Calculated properties

At the LAK on r²SCAN geometries level, an O atom (bonded to 2 In and 1 Ga; to 2 In, 1 Ga and 1 Zn without the defect; 3.16 Å from the defect) at an O vacancy holding two H (charge +2; as one H on metal and a hydroxyl; the missing O was bonded to 1 In and 3 Zn; nearest metals Zn at 1.9 Å, In at 1.9 Å, Zn at 2.0 Å, Zn at 3.1 Å and Zn at 3.2 Å) in low-density a-InGaZnO4 (ρ = 4.75 g/cm³) (remark: such values missed their lab check; a learned potential made the glass) shows a nuclear quadrupole coupling constant C_Q of ¹⁷O of 4.52 MHz.